Task: estimate the r2SCAN+rVV10 shifted to the HSE06 gap result for NaCrSnSe4 (Pm).
Answer: refractive index at long wavelengths 2.81, electronic permittivity 7.90, refractive index at 589 nm 3.25, birefringence at long wavelengths 0.400, birefringence at 589 nm 0.498 and onset of direct absorption at 1 per μm 1.67 eV

Task: estimate the r2SCAN+rVV10 shifted to the HSE06 gap result for monoclinic HgGaAlSe$_2$S$_2$ (C2, monoclinic).
Answer: refractive index at long wavelengths 2.51, electronic permittivity 6.30, refractive index at 589 nm 2.71, birefringence at long wavelengths 0.091, birefringence at 589 nm 0.150 and onset of direct absorption at 1 per μm 2.46 eV

Task: estimate the r2SCAN+rVV10 shifted to the HSE06 gap result for triclinic C$_{13}$H$_{17}$N$_3$O$_4$ (P$\bar{1}$, triclinic).
Answer: refractive index at long wavelengths 1.68, electronic permittivity 2.82, refractive index at 589 nm 1.71, birefringence at long wavelengths 0.119, birefringence at 589 nm 0.131 and Abbe number 29

Task: estimate the r2SCAN+rVV10 shifted to the HSE06 gap result for CeGdO2I2 (P4mm).
Answer: refractive index at long wavelengths 1.98, electronic permittivity 3.92, refractive index at 589 nm 2.01, birefringence at long wavelengths 0.084, birefringence at 589 nm 0.090 and Abbe number 43

Q: What does r2SCAN+U shifted to the HSE06 gap give for Rb2NiF6 (Fm-3m)?
A: The refractive index at long wavelengths is 1.58, the electronic permittivity is 2.49, the refractive index at 589 nm is 1.61, the Abbe number is 26, the onset of direct absorption at 1 per μm is 4.86 eV and the theoretical onset above band gap is 0.19 eV.

Task: estimate the r2SCAN+rVV10 shifted to the HSE06 gap result for triclinic RbBiH$_2$F$_8$ (P$\bar{1}$, triclinic).
Answer: refractive index at long wavelengths 1.47, electronic permittivity 2.16, refractive index at 589 nm 1.49, birefringence at long wavelengths 0.043, birefringence at 589 nm 0.044 and Abbe number 46

Task: estimate the r2SCAN shifted to the HSE06 gap result for NaSrScF6 (P-31c).
Answer: refractive index at long wavelengths 1.42, electronic permittivity 2.01, refractive index at 589 nm 1.42, birefringence at long wavelengths 0.009, birefringence at 589 nm 0.010 and Abbe number 87

Q: What does r2SCAN shifted to the HSE06 gap give for orthorhombic calcium titanium nitride (CaTiN$_2$) (Pna2$_1$, orthorhombic)?
A: The refractive index at long wavelengths is 2.42, the electronic permittivity is 5.87, the refractive index at 589 nm is 2.57, the birefringence at long wavelengths is 0.054, the birefringence at 589 nm is 0.070 and the Abbe number is 13.